CuNb2CS2 (space group P3m1, no. 156), under an applied pressure of 7.5 GPa
functional: r²SCAN
volume per atom: 14.1 Å³/atom

BaLa2SnO6 (space group R3)
functional: r²SCAN
volume per atom: 16.9 Å³/atom

Zn2Nb3 (space group I4/mmm, no. 139)
functional: HSE
volume per atom: 17.0 Å³/atom

TiAuZn2 (space group P4/mmm)
functional: MS-PBEl
average DOS within approximately ±0.2 eV of the Fermi level: 0.797 states/eV per atom
mean Fermi speed: 4.079 10⁵ m/s